compound  system  functional  remark  decadic logarithm of the uptake rate ratio r(Mo(110))/r(Si3N4) at 550 °C
bare Mo(110) vs. amorphous Si3N4, NH2 and NH densities 4.3 and 4.3 nm⁻²  initial uptake of MoO2Cl2 after the inhibitor benzenethiol (100 Pa; a layer with a one-molecule gap in each cell wherever it stays), precursor pressure at the surface 10 Pa  transition-state theory on r²SCAN+rVV10 (no better than guessing on published processes)  this method missed its lab check on sticking probabilities; first steps on ideal surfaces, not a film's selectivity; one patch of a glass that a learned potential made; the slab has a lower form; this approach missed its lab check on selectivity; uptake on Mo(110) may be too high  5.7